rutile hafnium oxide (P4₂/mnm, #136) by DFT-PBEsol -> static εr 26.1 [expt.: HfO2 (phase not stated): static permittivity = 21 (approximate value)]
Mg₅BeSSe₅ (R3, #146) by DFT-PBEsol -> static εr 7.6
LaTlS2 (R-3m) by DFT-PBEsol -> static εr 22.5
Y₂O₂Te (yttrium oxytelluride) (I4/mmm, #139), biaxially strained by +2% in the (110) plane by DFT (r2SCAN) -> static εr 29.7
B₆NP₅ (Pmm2, #25) by DFT-PBEsol (remark: doubtful) -> static εr 10.8
orthorhombic potassium aluminate, biaxially strained by -1.6% in the (001) plane by DFT (r2SCAN) -> static εr 7.2
NaBaAgGeS₄ (I4̄, #82) by DFT-PBEsol -> static εr 11.6
Cs₂U₂O₇ (cesium diuranate) (C2/m, #12), biaxially strained by +1.5% in the (001) plane by DFT (r2SCAN) -> static εr 14.4